* PdTe3Se2 (P2/m): PET-OMAD-S (machine-learned potential) formation enthalpy -0.18 eV atom⁻¹
* Na2CaGeCl6 (R3), at a pressure of 1 GPa: DFT (r2SCAN) length of lattice vector a 6.853 Å, length of lattice vector c 18.36 Å, ρ 2.478 g/cm^3, mean NN distance 2.678 Å, distance from germanium to the closest atom in its first coordination shell 2.653 Å, distance from germanium to the furthest atom in its first coordination sphere 2.685 Å